Formula & System & Method & Remark & Shortest Ag–Cu interatomic distance involving the solute [Å] & Bader partial charge of the Ag impurity atom [e] & Atomic volume of the Ag solute (Voronoi) [Å³] \\
\hline
Ag-segregated Cu(111)/W(110) coincidence interface & most stable site, solute coverage 1 per 1.11 nm², surface-cell ratio 10:8, rotation angle 5.3°, W strain -0.3% and -2.3% & r²SCAN & an idealized interface, with no sites tried inside the W & 2.57 & -0.17 & 12.5 \\